{"formula": "thortveitite-type cadmium pyroarsenate", "sg": "C2/m, no. 12", "xc": "DFT (r2SCAN)", "number of 4d electrons per cadmium atom in filled states": 9.9, "VBM-referenced center of mass of the occupied Cd 4d partial DOS [eV]": -5.83, "number of 4s electrons per arsenic atom in filled states": 0.5, "VBM-referenced center of mass of the occupied As 4s partial DOS [eV]": -8.72, "number of 4p electrons per arsenic atom in filled states": 1.2, "VBM-referenced center of mass of the occupied As 4p partial DOS [eV]": -4.83}
{"formula": "Ag₃Bi₄O₁₂", "sg": "Im3̄, no. 204", "xc": "DFT (r2SCAN)", "number of 4d electrons per silver atom in filled states": 9.2, "Ag 4d-band center vs. EF (occupied states) [eV]": -4.41, "number of 6s electrons per bismuth atom in filled states": 1.4, "Bi 6s-band center vs. EF (occupied states) [eV]": -8.83, "number of 6p electrons per bismuth atom in filled states": 1.2, "Bi 6p-band center vs. EF (occupied states) [eV]": -4.68}
{"formula": "Mg₁₆PdAl₁₂", "sg": "Cm, no. 8", "xc": "DFT (r2SCAN)", "number of 4d electrons per palladium atom in filled states": 9.5, "Pd 4d-band center vs. EF (occupied states) [eV]": -3.66, "number of 3p electrons per aluminum atom in filled states": 3.0, "Al 3p-band center vs. EF (occupied states) [eV]": -3.25}
{"formula": "ThVO4Cl", "sg": "C2/m", "xc": "DFT (r2SCAN)", "number of 2p electrons per oxygen atom in filled states": 4.7, "VBM-referenced center of mass of the occupied O 2p partial DOS [eV]": -2.42, "number of 3p electrons per chlorine atom in filled states": 5.4, "VBM-referenced center of mass of the occupied Cl 3p partial DOS [eV]": -0.97}
{"formula": "NbFe₄Ru", "sg": "F4̄3m, no. 216", "xc": "DFT (r2SCAN)", "number of 4d electrons per niobium atom in filled states": 4.3, "Nb 4d-band center vs. EF (occupied states) [eV]": -2.71, "number of 3d electrons per iron atom in filled states": 6.7, "Fe 3d-band center vs. EF (occupied states) [eV]": -2.79, "number of 4d electrons per ruthenium atom in filled states": 7.3, "Ru 4d-band center vs. EF (occupied states) [eV]": -2.57}
{"formula": "C₇H₅BF₂O₃", "sg": "P2₁/c, no. 14", "xc": "r2SCAN+rVV10", "number of 2p electrons per carbon atom in filled states": 2.6, "VBM-referenced center of mass of the occupied C 2p partial DOS [eV]": -4.95, "number of 1s electrons per hydrogen atom in filled states": 0.6, "VBM-referenced center of mass of the occupied H 1s partial DOS [eV]": -6.09, "number of 2p electrons per boron atom in filled states": 1.3, "VBM-referenced center of mass of the occupied B 2p partial DOS [eV]": -4.90}
{"formula": "NaCuZrTe₃", "sg": "Pnma, no. 62", "xc": "r2SCAN+rVV10", "number of 5p electrons per tellurium atom in filled states": 4.7, "VBM-referenced center of mass of the occupied Te 5p partial DOS [eV]": -2.89}
{"formula": "SrHfBi₃", "sg": "Pbcm, no. 57", "xc": "r2SCAN+rVV10", "number of 5d electrons per hafnium atom in filled states": 3.0, "Hf 5d-band center vs. EF (occupied states) [eV]": -2.03, "number of 6s electrons per bismuth atom in filled states": 1.8, "Bi 6s-band center vs. EF (occupied states) [eV]": -10.69, "number of 6p electrons per bismuth atom in filled states": 3.7, "Bi 6p-band center vs. EF (occupied states) [eV]": -2.21}
{"formula": "C₆H₅FeO₅S", "sg": "C2/c, no. 15", "xc": "r2SCAN+rVV10", "number of 2p electrons per oxygen atom in filled states": 4.4, "VBM-referenced center of mass of the occupied O 2p partial DOS [eV]": -5.68, "number of 3p electrons per sulfur atom in filled states": 4.1, "VBM-referenced center of mass of the occupied S 3p partial DOS [eV]": -3.16}
{"formula": "CaAg₂AlS₄", "sg": "I4̄2m, no. 121", "xc": "DFT (r2SCAN)", "number of 4d electrons per silver atom in filled states": 9.7, "Ag 4d-band center vs. EF (occupied states) [eV]": -4.05, "number of 3p electrons per aluminum atom in filled states": 1.7, "number of 3p electrons per sulfur atom in filled states": 4.9, "S 3p-band center vs. EF (occupied states) [eV]": -3.02}
{"formula": "La₆Sb₃P₂Te", "sg": "C2/m, no. 12", "xc": "r2SCAN+rVV10", "number of 5d electrons per lanthanum atom in filled states": 2.0, "number of 4f electrons per lanthanum atom in filled states": 0.2, "La 4f-band center vs. EF (occupied states) [eV]": -1.83, "number of 5s electrons per antimony atom in filled states": 1.5, "Sb 5s-band center vs. EF (occupied states) [eV]": -8.83, "number of 5p electrons per antimony atom in filled states": 3.7}
{"formula": "MgCd₃(CO₃)₄", "sg": "R3̄, no. 148", "xc": "DFT (r2SCAN)", "number of 4d electrons per cadmium atom in filled states": 10, "VBM-referenced center of mass of the occupied Cd 4d partial DOS [eV]": -6.36, "number of 2p electrons per carbon atom in filled states": 1.4, "VBM-referenced center of mass of the occupied C 2p partial DOS [eV]": -6.40, "number of 2p electrons per oxygen atom in filled states": 4.9, "VBM-referenced center of mass of the occupied O 2p partial DOS [eV]": -3.62}
{"formula": "CeAgNSe", "sg": "P4/nmm", "xc": "DFT (r2SCAN)", "number of 4d electrons per silver atom in filled states": 9.8, "VBM-referenced center of mass of the occupied Ag 4d partial DOS [eV]": -4.14, "number of 5d electrons per cerium atom in filled states": 1.8, "VBM-referenced center of mass of the occupied Ce 5d partial DOS [eV]": -2.95, "number of 4f electrons per cerium atom in filled states": 1.0, "VBM-referenced center of mass of the occupied Ce 4f partial DOS [eV]": -1.45}
{"formula": "Ag2CO3", "sg": "P21/m", "xc": "DFT (r2SCAN)", "number of 4d electrons per silver atom in filled states": 9.8, "VBM-referenced center of mass of the occupied Ag 4d partial DOS [eV]": -2.96, "number of 2p electrons per carbon atom in filled states": 1.4, "VBM-referenced center of mass of the occupied C 2p partial DOS [eV]": -7.56, "number of 2p electrons per oxygen atom in filled states": 4.8, "VBM-referenced center of mass of the occupied O 2p partial DOS [eV]": -4.88}
{"formula": "C₉H₁₃Cl₂CoNS₂", "sg": "P1̄, no. 2", "xc": "r2SCAN+rVV10", "number of 2p electrons per nitrogen atom in filled states": 3.6, "VBM-referenced center of mass of the occupied N 2p partial DOS [eV]": -5.64, "number of 1s electrons per hydrogen atom in filled states": 0.6, "VBM-referenced center of mass of the occupied H 1s partial DOS [eV]": -6.21, "number of 3d electrons per cobalt atom in filled states": 7.3, "VBM-referenced center of mass of the occupied Co 3d partial DOS [eV]": -1.99}
{"formula": "Pb₆MoO₆(BO₃)₂", "sg": "Cmcm, no. 63", "xc": "r2SCAN+rVV10", "number of 6s electrons per lead atom in filled states": 1.8, "VBM-referenced center of mass of the occupied Pb 6s partial DOS [eV]": -5.90, "number of 6p electrons per lead atom in filled states": 1.0, "VBM-referenced center of mass of the occupied Pb 6p partial DOS [eV]": -3.38, "number of 4d electrons per molybdenum atom in filled states": 3.5, "VBM-referenced center of mass of the occupied Mo 4d partial DOS [eV]": -4.94}
{"formula": "Y₂Rh₅As₂", "sg": "P4/mmm, no. 123", "xc": "DFT (r2SCAN)", "number of 4d electrons per yttrium atom in filled states": 2.0, "Y 4d-band center vs. EF (occupied states) [eV]": -2.68, "number of 4d electrons per rhodium atom in filled states": 8.3, "Rh 4d-band center vs. EF (occupied states) [eV]": -2.42, "number of 4s electrons per arsenic atom in filled states": 1.5, "As 4s-band center vs. EF (occupied states) [eV]": -12.49}
{"formula": "SnGe₂Br₆", "sg": "P3̄m1, no. 164", "xc": "r2SCAN+rVV10", "number of 4p electrons per bromine atom in filled states": 5.3, "VBM-referenced center of mass of the occupied Br 4p partial DOS [eV]": -2.49}
{"formula": "HfCu2Ga3", "sg": "Cmmm", "xc": "DFT (r2SCAN)", "number of 4p electrons per gallium atom in filled states": 2.3, "Ga 4p-band center vs. EF (occupied states) [eV]": -3.89}
{"formula": "Dy₂Co₃Si₅", "sg": "C2/c, no. 15", "xc": "DFT (r2SCAN)", "number of 5d electrons per dysprosium atom in filled states": 2.5, "Dy 5d-band center vs. EF (occupied states) [eV]": -3.25, "number of 3d electrons per cobalt atom in filled states": 8.0, "Co 3d-band center vs. EF (occupied states) [eV]": -2.07, "number of 3p electrons per silicon atom in filled states": 2.8, "Si 3p-band center vs. EF (occupied states) [eV]": -4.03}
{"formula": "ScZn3", "sg": "P63/mmc", "xc": "DFT (r2SCAN)", "number of 3d electrons per scandium atom in filled states": 2.5, "Sc 3d-band center vs. EF (occupied states) [eV]": -1.64, "number of 3d electrons per zinc atom in filled states": 10, "Zn 3d-band center vs. EF (occupied states) [eV]": -7.48}
{"formula": "Ba₈In₂Bi", "sg": "C2/m, no. 12", "xc": "DFT (r2SCAN)", "number of 5p electrons per barium atom in filled states": 6.0, "Ba 5p-band center vs. EF (occupied states) [eV]": -14.68, "number of 5s electrons per indium atom in filled states": 1.7, "In 5s-band center vs. EF (occupied states) [eV]": -4.93, "number of 5p electrons per indium atom in filled states": 3.6, "In 5p-band center vs. EF (occupied states) [eV]": -0.85}
{"formula": "C₁₅H₁₁Cl₂N₃O₂S", "sg": "P1̄, no. 2", "xc": "r2SCAN+rVV10", "number of 2p electrons per carbon atom in filled states": 2.6, "VBM-referenced center of mass of the occupied C 2p partial DOS [eV]": -5.10, "number of 1s electrons per hydrogen atom in filled states": 0.6, "VBM-referenced center of mass of the occupied H 1s partial DOS [eV]": -6.45, "number of 2p electrons per oxygen atom in filled states": 4.6, "VBM-referenced center of mass of the occupied O 2p partial DOS [eV]": -3.61}
{"formula": "CsAgCdO₂", "sg": "Cmme, no. 67", "xc": "DFT (r2SCAN)", "number of 5p electrons per cesium atom in filled states": 5.9, "VBM-referenced center of mass of the occupied Cs 5p partial DOS [eV]": -8.31, "number of 4d electrons per silver atom in filled states": 9.7, "VBM-referenced center of mass of the occupied Ag 4d partial DOS [eV]": -3.52, "number of 4d electrons per cadmium atom in filled states": 9.9, "VBM-referenced center of mass of the occupied Cd 4d partial DOS [eV]": -7.35}
{"formula": "Y₂V₂O₇", "sg": "P1̄, no. 2", "xc": "r2SCAN+U", "number of 4d electrons per yttrium atom in filled states": 1.1, "VBM-referenced center of mass of the occupied Y 4d partial DOS [eV]": -4.99, "number of 3d electrons per vanadium atom in filled states": 3.0, "VBM-referenced center of mass of the occupied V 3d partial DOS [eV]": -4.28, "number of 2p electrons per oxygen atom in filled states": 4.9, "VBM-referenced center of mass of the occupied O 2p partial DOS [eV]": -4.59}
{"formula": "HoPtAs", "sg": "P6₃/mmc, no. 194", "xc": "DFT (r2SCAN)", "number of 5d electrons per holmium atom in filled states": 2.1, "Ho 5d-band center vs. EF (occupied states) [eV]": -3.31, "number of 5d electrons per platinum atom in filled states": 8.9, "Pt 5d-band center vs. EF (occupied states) [eV]": -3.78, "number of 4s electrons per arsenic atom in filled states": 1.5, "As 4s-band center vs. EF (occupied states) [eV]": -12.05}
{"formula": "KZnPO₄ (potassium zinc phosphate)", "sg": "Pna2₁, no. 33", "xc": "DFT (r2SCAN)", "number of 3p electrons per potassium atom in filled states": 6.0, "VBM-referenced center of mass of the occupied K 3p partial DOS [eV]": -11.18, "number of 3d electrons per zinc atom in filled states": 9.9, "VBM-referenced center of mass of the occupied Zn 3d partial DOS [eV]": -3.85, "number of 3p electrons per phosphorus atom in filled states": 1.1, "VBM-referenced center of mass of the occupied P 3p partial DOS [eV]": -4.79}
{"formula": "Y₂AuSe", "sg": "Cmcm, no. 63", "xc": "DFT (r2SCAN)", "number of 4d electrons per yttrium atom in filled states": 2.1, "Y 4d-band center vs. EF (occupied states) [eV]": -2.86, "number of 5d electrons per gold atom in filled states": 9.5, "Au 5d-band center vs. EF (occupied states) [eV]": -5.12, "number of 4p electrons per selenium atom in filled states": 4.7, "Se 4p-band center vs. EF (occupied states) [eV]": -4.83}
{"formula": "C20H12Cl2HgN2", "sg": "P2/c", "xc": "r2SCAN+rVV10", "number of 2p electrons per carbon atom in filled states": 2.8, "VBM-referenced center of mass of the occupied C 2p partial DOS [eV]": -4.94, "number of 3p electrons per chlorine atom in filled states": 5.6, "VBM-referenced center of mass of the occupied Cl 3p partial DOS [eV]": -1.94}
{"formula": "VMnSi₄", "sg": "C2/m, no. 12", "xc": "DFT (r2SCAN)", "number of 3d electrons per vanadium atom in filled states": 4.3, "V 3d-band center vs. EF (occupied states) [eV]": -1.93, "number of 3d electrons per manganese atom in filled states": 6.2, "Mn 3d-band center vs. EF (occupied states) [eV]": -2.04, "number of 3p electrons per silicon atom in filled states": 2.8, "Si 3p-band center vs. EF (occupied states) [eV]": -4.91}
{"formula": "RhPd₃Pt₄", "sg": "I4/mmm, no. 139", "xc": "DFT (r2SCAN)", "number of 4d electrons per rhodium atom in filled states": 8.2, "Rh 4d-band center vs. EF (occupied states) [eV]": -2.65, "number of 4d electrons per palladium atom in filled states": 9.2, "Pd 4d-band center vs. EF (occupied states) [eV]": -2.91, "number of 5d electrons per platinum atom in filled states": 8.9, "Pt 5d-band center vs. EF (occupied states) [eV]": -3.30}
{"formula": "LaAg₂Bi₂", "sg": "Cmcm, no. 63", "xc": "r2SCAN+rVV10", "number of 5d electrons per lanthanum atom in filled states": 2.2, "number of 4f electrons per lanthanum atom in filled states": 0.2, "La 4f-band center vs. EF (occupied states) [eV]": -1.50, "number of 4d electrons per silver atom in filled states": 9.8, "Ag 4d-band center vs. EF (occupied states) [eV]": -4.88, "number of 6s electrons per bismuth atom in filled states": 1.7}